{"compound": "Zr₂CSb", "space_group": "P6₃/mmc", "method": "the Boltzmann equation for a metal (r²SCAN, scaled by Ziman's formula, with PBEsol's spin-orbit correction)", "ρph(77 K) from Ziman's formula (r2SCAN, with any SOC correction) [μΩ-cm]": 4.21}
{"compound": "Hf₃N", "space_group": "R3̄c", "method": "the Boltzmann equation for a metal (r²SCAN, scaled by Ziman's formula, with PBEsol's spin-orbit correction)", "ρph(77 K) from Ziman's formula (r2SCAN, with any SOC correction) [μΩ-cm]": 12.69}
{"compound": "Th₃Ru₂Al₄", "space_group": "P6̄", "method": "the Boltzmann equation for a metal (r²SCAN, scaled by Ziman's formula, with PBEsol's spin-orbit correction)", "ρph(77 K) from Ziman's formula (r2SCAN, with any SOC correction) [μΩ-cm]": 20.11}
{"compound": "Ta₂Mo₂C₃", "space_group": "C2/m", "method": "the Boltzmann equation for a metal (r²SCAN, scaled by Ziman's formula, with PBEsol's spin-orbit correction)", "ρph(77 K) from Ziman's formula (r2SCAN, with any SOC correction) [μΩ-cm]": 6.89}
{"compound": "Ti₃SnO", "space_group": "Cmcm", "method": "the Boltzmann equation for a metal (r²SCAN, scaled by Ziman's formula, with PBEsol's spin-orbit correction)", "ρph(77 K) from Ziman's formula (r2SCAN, with any SOC correction) [μΩ-cm]": 11.72}
{"compound": "Ta₄Nb₄Re", "space_group": "I4/mmm", "method": "the Boltzmann equation for a metal (r²SCAN, scaled by Ziman's formula, with PBEsol's spin-orbit correction)", "ρph(77 K) from Ziman's formula (r2SCAN, with any SOC correction) [μΩ-cm]": 4.63}
{"compound": "Hf₂Ag", "space_group": "I4/mmm", "method": "the Boltzmann equation for a metal (r²SCAN, scaled by Ziman's formula, with PBEsol's spin-orbit correction)", "ρph(77 K) from Ziman's formula (r2SCAN, with any SOC correction) [μΩ-cm]": 3.94}
{"compound": "CaPtGe", "space_group": "Pnma", "method": "the Boltzmann equation for a metal (r²SCAN, scaled by Ziman's formula, with PBEsol's spin-orbit correction)", "ρph(77 K) from Ziman's formula (r2SCAN, with any SOC correction) [μΩ-cm]": 6.46}
{"compound": "HfTa3Ga2", "space_group": "Fmm2", "method": "the Boltzmann equation for a metal (r²SCAN, scaled by Ziman's formula, with PBEsol's spin-orbit correction)", "ρph(77 K) from Ziman's formula (r2SCAN, with any SOC correction) [μΩ-cm]": 8.11}
{"compound": "Ta₃SiC₂", "space_group": "P6₃/mmc", "method": "the Boltzmann equation for a metal (r²SCAN, scaled by Ziman's formula, with PBEsol's spin-orbit correction)", "ρph(77 K) from Ziman's formula (r2SCAN, with any SOC correction) [μΩ-cm]": 8.76}
{"compound": "HfPdCu", "space_group": "I4mm", "method": "the Boltzmann equation for a metal (r²SCAN, scaled by Ziman's formula, with PBEsol's spin-orbit correction)", "ρph(77 K) from Ziman's formula (r2SCAN, with any SOC correction) [μΩ-cm]": 3.19}
{"compound": "Nb2WSi2", "space_group": "P4/mbm", "system": "spin-orbit: if heavy", "method": "the Boltzmann equation for a metal (r²SCAN, scaled by Ziman's formula, with PBEsol's spin-orbit correction)", "ρph(77 K) from Ziman's formula (r2SCAN, with any SOC correction) [μΩ-cm]": 5.85}
{"compound": "Ti₂TaGe₂", "space_group": "P4/mbm", "method": "the Boltzmann equation for a metal (r²SCAN, scaled by Ziman's formula, with PBEsol's spin-orbit correction)", "ρph(77 K) from Ziman's formula (r2SCAN, with any SOC correction) [μΩ-cm]": 2.99}
{"compound": "PtSbTe", "space_group": "P3m1", "system": "spin-orbit: if heavy", "method": "the Boltzmann equation for a metal (r²SCAN, scaled by Ziman's formula, with PBEsol's spin-orbit correction)", "ρph(77 K) from Ziman's formula (r2SCAN, with any SOC correction) [μΩ-cm]": 4.50}
{"compound": "Y₂Rh₂Sn", "space_group": "C2/c", "method": "the Boltzmann equation for a metal (r²SCAN, scaled by Ziman's formula, with PBEsol's spin-orbit correction)", "ρph(77 K) from Ziman's formula (r2SCAN, with any SOC correction) [μΩ-cm]": 16.22}
{"compound": "Hf₃GaC₂", "space_group": "P6₃/mmc", "method": "the Boltzmann equation for a metal (r²SCAN, scaled by Ziman's formula, with PBEsol's spin-orbit correction)", "ρph(77 K) from Ziman's formula (r2SCAN, with any SOC correction) [μΩ-cm]": 4.03}
{"compound": "ThZr₄", "space_group": "I4/m", "method": "the Boltzmann equation for a metal (r²SCAN, scaled by Ziman's formula, with PBEsol's spin-orbit correction)", "ρph(77 K) from Ziman's formula (r2SCAN, with any SOC correction) [μΩ-cm]": 17.20}
{"compound": "AcPtGe₃", "space_group": "I4mm", "method": "the Boltzmann equation for a metal (r²SCAN, scaled by Ziman's formula, with PBEsol's spin-orbit correction)", "ρph(77 K) from Ziman's formula (r2SCAN, with any SOC correction) [μΩ-cm]": 3.36}
{"compound": "BaLaPb", "space_group": "I4/mmm", "method": "the Boltzmann equation for a metal (r²SCAN, scaled by Ziman's formula, with PBEsol's spin-orbit correction)", "ρph(77 K) from Ziman's formula (r2SCAN, with any SOC correction) [μΩ-cm]": 66.65}
{"compound": "ordered Hf₀.₂₅Zr₀.₇₅C", "space_group": "Pm3̄m", "method": "the Boltzmann equation for a metal (r²SCAN, scaled by Ziman's formula, with PBEsol's spin-orbit correction)", "ρph(77 K) from Ziman's formula (r2SCAN, with any SOC correction) [μΩ-cm]": 0.92}
{"compound": "W₂AlSi₃", "space_group": "P4mm", "method": "the Boltzmann equation for a metal (r²SCAN, scaled by Ziman's formula, with PBEsol's spin-orbit correction)", "ρph(77 K) from Ziman's formula (r2SCAN, with any SOC correction) [μΩ-cm]": 2.50}
{"compound": "BiSc₃Te₂", "space_group": "P6₃/mmc", "system": "spin-orbit: if heavy", "method": "the Boltzmann equation for a metal (r²SCAN, scaled by Ziman's formula, with PBEsol's spin-orbit correction)", "ρph(77 K) from Ziman's formula (r2SCAN, with any SOC correction) [μΩ-cm]": 5.19}
{"compound": "SrPd2Au4", "space_group": "I4/mmm", "method": "the Boltzmann equation for a metal (r²SCAN, scaled by Ziman's formula, with PBEsol's spin-orbit correction)", "ρph(77 K) from Ziman's formula (r2SCAN, with any SOC correction) [μΩ-cm]": 3.40}
{"compound": "Rh₇Sn", "space_group": "P4/mmm", "method": "the Boltzmann equation for a metal (r²SCAN, scaled by Ziman's formula, with PBEsol's spin-orbit correction)", "ρph(77 K) from Ziman's formula (r2SCAN, with any SOC correction) [μΩ-cm]": 3.60}
{"compound": "Sc₂Pt", "space_group": "Pnma", "method": "the Boltzmann equation for a metal (r²SCAN, scaled by Ziman's formula, with PBEsol's spin-orbit correction)", "ρph(77 K) from Ziman's formula (r2SCAN, with any SOC correction) [μΩ-cm]": 31.68}
{"compound": "ZrTa₃C₄", "space_group": "I4/mmm", "method": "the Boltzmann equation for a metal (r²SCAN, scaled by Ziman's formula, with PBEsol's spin-orbit correction)", "ρph(77 K) from Ziman's formula (r2SCAN, with any SOC correction) [μΩ-cm]": 3.37}
{"compound": "ThMg₁₆Al₁₂", "space_group": "I4̄3m", "method": "the Boltzmann equation for a metal (r²SCAN, scaled by Ziman's formula, with PBEsol's spin-orbit correction)", "ρph(77 K) from Ziman's formula (r2SCAN, with any SOC correction) [μΩ-cm]": 4.26}
{"compound": "Sc₂WC₂", "space_group": "C2/c", "method": "the Boltzmann equation for a metal (r²SCAN, scaled by Ziman's formula, with PBEsol's spin-orbit correction)", "ρph(77 K) from Ziman's formula (r2SCAN, with any SOC correction) [μΩ-cm]": 2.93}
{"compound": "CaPt₃Ge", "space_group": "P4mm", "method": "the Boltzmann equation for a metal (r²SCAN, scaled by Ziman's formula, with PBEsol's spin-orbit correction)", "ρph(77 K) from Ziman's formula (r2SCAN, with any SOC correction) [μΩ-cm]": 2.37}
{"compound": "Hf₂In₅", "space_group": "P4/mbm", "method": "the Boltzmann equation for a metal (r²SCAN, scaled by Ziman's formula, with PBEsol's spin-orbit correction)", "ρph(77 K) from Ziman's formula (r2SCAN, with any SOC correction) [μΩ-cm]": 6.24}
{"compound": "Hf₂SnC MAX phase", "method": "the Boltzmann equation for a metal (r²SCAN, scaled by Ziman's formula, with PBEsol's spin-orbit correction)", "ρph(77 K) from Ziman's formula (r2SCAN, with any SOC correction) [μΩ-cm]": 2.78}
{"compound": "ZrTaN", "space_group": "P4/nmm", "method": "the Boltzmann equation for a metal (r²SCAN, scaled by Ziman's formula, with PBEsol's spin-orbit correction)", "ρph(77 K) from Ziman's formula (r2SCAN, with any SOC correction) [μΩ-cm]": 2.55}